Simulation summary

Within r2SCAN meta-GGA, a substitutional P impurity at the Te site in zinc-blende cadmium telluride (defect charge of -1) is found to have an average Bader charge of 4 Cd atoms 2.5 Å from the defect center of 0.60 e and an average Bader charge of 12 Te atoms 4.6 Å from the defect center of -0.60 e.
one Cd atom on a free-standing 1H-MoSe2 monolayer with an Se tetravacancy, two adjacent sites vacant in both the top and bottom faces (at its adsorption site) was studied in r2SCAN+rVV10, where its QTAIM charge of Cd equals 0.38 e, its μ_Cd (Hirshfeld) equals 0.00 μB, its net spin magnetization equals 0.0 μB, its nearest-neighbor Cd–Mo distance equals 2.74 Å and its nearest-neighbor Cd–Se distance equals 2.75 Å.
Within r2SCAN meta-GGA, vacancy-mediated Cd diffusion in RhAl (rhodium aluminide) (Pm-3m) (on the Rh sublattice, in a pair with one Rh vacancy) is found to have a net Bader charge of the Cd atom in the transition state of -0.61 e, a magnetic moment of Cd at the transition state of 0 μB, a relaxation volume at the saddle point of 10.9 Å³, a d_min(Cd-Al) at the TS of 2.67 Å and a d_min(Cd-Rh) at the TS of 2.90 Å.
Vacancy-mediated Cd diffusion in OsAl (Pm-3m) (on the Os sublattice, in a pair with one Os vacancy) was studied in r2SCAN meta-GGA, where its Bader charge of Cd in the lowest-energy configuration equals -0.45 e, its local magnetic moment on Cd in the most stable configuration equals 0 μB, its ΔV_rel (ground state) equals 5.2 Å³, its shortest Cd–Al interatomic distance in the most stable configuration equals 2.72 Å and its shortest Cd–Os interatomic distance in the most stable configuration equals 2.94 Å.
Within r2SCAN meta-GGA, Cd migration by the interstitial mechanism in TiSi2 (Fddd) (axes a < b < c) is found to have a Bader charge of Cd in the lowest-energy configuration of -0.15 e, a local magnetic moment on Cd in the most stable configuration of 0 μB, a ΔV_rel (ground state) of 27.9 Å³, a shortest Cd–Si interatomic distance in the most stable configuration of 2.60 Å and a shortest Cd–Ti interatomic distance in the most stable configuration of 2.71 Å.
Within r2SCAN meta-GGA, a substitutional Cd impurity at the Zr site in ZrSi2 (zirconium disilicide) (Cmcm) is found to have a q_Bader(Cd) of 0.46 e, an atomic magnetic moment of cadmium of 0 μB, a relaxation volume of 6.6 Å³ and a shortest Cd-Si interatomic distance of 2.71 Å.
Vacancy-mediated Cd diffusion in Ag (silver) (Fm-3m) (on the Ag sublattice, in a pair with one Ag vacancy) was studied in r2SCAN meta-GGA, where its Bader charge of Cd in the lowest-energy configuration equals 0.33 e, its local magnetic moment on Cd in the most stable configuration equals 0 μB, its ΔV_rel (ground state) equals -3.1 Å³ and its shortest Cd–Ag interatomic distance in the most stable configuration equals 2.87 Å.